Calculated properties

At the r2SCAN level, Sc2CuSe4 (Fd-3m) shows a Vzz at the Cu nucleus of 0.00 ×10²¹ V/m², a Vzz at the Sc nucleus of 0.67 ×10²¹ V/m², an electric field gradient asymmetry η at the scandium nucleus of 0.00, a magnitude of CQ(Sc) of 3.56 MHz, a highest pure quadrupole resonance frequency of scandium of 0.763 MHz and a Vzz at the Se nucleus of 7.97 ×10²¹ V/m².
According to r2SCAN, AgY2KS4 (Cmcm) has a Vzz at the K nucleus of 0.75 ×10²¹ V/m², an electric field gradient asymmetry η at the potassium nucleus of 0.18, a magnitude of CQ(K) of 1.09 MHz, a highest pure quadrupole resonance frequency of potassium of 0.548 MHz, a Vzz at the Ag nucleus of -3.58 ×10²¹ V/m² and an electric field gradient asymmetry η at the silver nucleus of 0.92.
At the r2SCAN level, Y2CuAg (Amm2) shows a Vzz at the Cu nucleus of -3.62 ×10²¹ V/m², an electric field gradient asymmetry η at the copper nucleus of 0.43, a magnitude of CQ(Cu) of 19.2 MHz, a highest pure quadrupole resonance frequency of copper of 9.91 MHz, a Vzz at the Ag nucleus of -9.13 ×10²¹ V/m² and an electric field gradient asymmetry η at the silver nucleus of 0.57.
At the r2SCAN+U level, UMgTlCl6 (P-31c) shows a Vzz at the Tl nucleus of -1.89 ×10²¹ V/m², an electric field gradient asymmetry η at the thallium nucleus of 0.00, a Vzz at the Mg nucleus of -0.11 ×10²¹ V/m², an electric field gradient asymmetry η at the magnesium nucleus of 0.00, a magnitude of CQ(Mg) of 0.530 MHz and a highest pure quadrupole resonance frequency of magnesium of 0.159 MHz.